Calculated properties

[GGA-PBEsol] HfFeIrIn (space group No. 216), +1.2% isotropic strain within the (110) plane: volume per atom = 15.9 Å^3/atom
[GGA-PBEsol] YScIn₂N₄ (space group No. 25) (remark: without LO-TO splitting): highest optical phonon frequency at Γ = 579 cm^-1
[PET-OMAD-S (machine-learned potential)] Y₂ScRh₃Ni₃In₃ (space group No. 44), +1% isotropic strain within the (010) plane (remark: without LO-TO splitting): highest optical phonon frequency at Γ = 232 cm^-1
[GGA-PBEsol] TiNbV₂N₄ (space group No. 156): min. optical phonon freq. at Γ (imag. as negative) = 131.2 cm^-1, phonon contribution to the basal-plane electrical resistivity at 300 K = 70.45 uOhm cm, phonon-limited resistivity along the c axis at 300 K = 15.08 uOhm cm, electron-phonon coupling constant λ = 0.640, mean free path l_e of conduction electrons at 300 K = 4.114 nm
[HSE12s] Sc2HfIn (space group P4/mmm): theoretical energy band gap = 0.00 eV
[GGA-PBEsol] KZrNO₅ (space group No. 15) (remark: without LO-TO splitting): highest optical phonon frequency at Γ = 913 cm^-1
[r²SCAN] Rb₂KTlBr₄ (space group No. 10): min. optical phonon freq. at Γ (imag. as negative) = 29.17 cm^-1, mean high-frequency relative permittivity = 2.814, long-wavelength refractive index n_∞ averaged over polarisation directions = 1.677
[r²SCAN] C15 TaV2 (space group Fd-3m), +1.6% biaxial strain in the (111) plane: mean density of states in a window of roughly ±0.2 eV centred on E_F = 1.432 states/eV per atom, strain energy E_s = 2.667 meV/atom, mean in-plane normal stress in the tension-positive convention = 2.683 GPa
[GGA-PBEsol] Sc₃Au₂Rh (space group No. 123): enthalpy of formation = -0.87 eV per atom
[GGA-PBEsol] B₄As₃P (space group No. 8): bulk modulus B_0 = 148 GPa
[LDA] Be5Cu (space group F-43m) (remark: without LO-TO splitting): highest optical phonon frequency at Γ = 972 cm^-1
[WC] Ca₂AlVO₆ (space group No. 225): theoretical minimum direct band gap = 1.276 eV
[GGA-PBEsol] Zn₄NiAu (space group No. 123): volume per atom = 13.5 Å^3/atom
[r²SCAN] Ba₂In₂O₅ (space group No. 14), fixed Ba₂Bi₂O₅ cell: min. optical phonon freq. at Γ (imag. as negative) = -108.6 cm^-1
[GGA-PBEsol] Zn5S2SeTe2 (space group R3m): volume per atom = 23.2 Å^3/atom
[PET-OMat-S (machine-learned potential)] Sc2HfSe4 (space group Cmmm): volume per atom = 22.6 Å^3/atom